Simulation summary

Sc2Zn5Ga (Cmcm) by r2SCAN meta-GGA → interband ε2 (3 eV) 13, interband ε2 (5 eV) 9.3
NiPdRhS4 (Imma) by r2SCAN meta-GGA → interband ε2 (3 eV) 14, interband ε2 (5 eV) 4.4
TiCuAs2 (P4/nmm) by r2SCAN meta-GGA → interband ε2 (0.5 eV) 23, interband ε2 (0.75 eV) 32, interband ε2 (1 eV) 38, interband ε2 (1.25 eV) 33, interband ε2 (1.5 eV) 34, interband ε2 (2 eV) 24
Ca3Ru (Cmcm) by r2SCAN+rVV10 → interband ε2 (3 eV) 6.8, interband ε2 (5 eV) 2.6
NbZn3Al3 (R-3m) by r2SCAN meta-GGA → interband ε2 (3 eV) 18, interband ε2 (5 eV) 12
Ti3PtC (R-3c) by r2SCAN meta-GGA → interband ε2 (0.5 eV) 43, interband ε2 (0.75 eV) 39, interband ε2 (1 eV) 37, interband ε2 (1.25 eV) 29, interband ε2 (1.5 eV) 20, interband ε2 (2 eV) 14
Pt3Ag2 (R-3m) by r2SCAN meta-GGA → interband ε2 (0.5 eV) 65, interband ε2 (0.75 eV) 54, interband ε2 (1 eV) 40, interband ε2 (1.25 eV) 31, interband ε2 (1.5 eV) 24, interband ε2 (2 eV) 14
Ta4W3Pt (Pmmm) by r2SCAN meta-GGA → interband ε2 (3 eV) 15, interband ε2 (5 eV) 17
Ni2Cu2AuZn2 (C2/m) by r2SCAN meta-GGA → interband ε2 (0.5 eV) 42, interband ε2 (0.75 eV) 26, interband ε2 (1 eV) 22, interband ε2 (1.25 eV) 20, interband ε2 (1.5 eV) 18, interband ε2 (2 eV) 17
Ce2PuO4Te (P4/mmm) by r2SCAN+U → interband ε2 (0.5 eV) 1.4, interband ε2 (0.75 eV) 0.30, interband ε2 (1 eV) 0.29, interband ε2 (1.25 eV) 0.27, interband ε2 (1.5 eV) 0.42, interband ε2 (2 eV) 1.1
Sc3Ni2Rh (P4/mmm) by r2SCAN meta-GGA → interband ε2 (3 eV) 10, interband ε2 (5 eV) 12
Sn3Bi (Immm) by r2SCAN+rVV10 → interband ε2 (0.5 eV) 143, interband ε2 (0.75 eV) 56, interband ε2 (1 eV) 39, interband ε2 (1.25 eV) 59, interband ε2 (1.5 eV) 32, interband ε2 (2 eV) 18
LuPd2Si (Pnma) by r2SCAN meta-GGA → interband ε2 (0.5 eV) 44, interband ε2 (0.75 eV) 35, interband ε2 (1 eV) 27, interband ε2 (1.25 eV) 27, interband ε2 (1.5 eV) 26, interband ε2 (2 eV) 22
ScBe5 (P6/mmm) by r2SCAN meta-GGA → interband ε2 (3 eV) 12, interband ε2 (5 eV) 7.9
CoRh4Zn2Ge (P4/mmm) by r2SCAN meta-GGA → interband ε2 (0.5 eV) 29, interband ε2 (0.75 eV) 26, interband ε2 (1 eV) 38, interband ε2 (1.25 eV) 31, interband ε2 (1.5 eV) 26, interband ε2 (2 eV) 25
ScPdIn5 (P4/mmm) by r2SCAN meta-GGA → interband ε2 (3 eV) 18, interband ε2 (5 eV) 4.8